DFT results

When surface-fluorinated α-Al₂O₃(0001) having 15.3 bridge-bonded F/nm² and then taking up 2.9 HF/nm² (1.37 nm² slab cell) is calculated with r²SCAN+rVV10 (remark: a rebuilt layer, which a real surface needn't reach; from a provisional projection), the mean ICOHP of the intact back bonds to Al after the modification (lifted surface O bonded to 2 H of the added atoms) is -4.07 eV.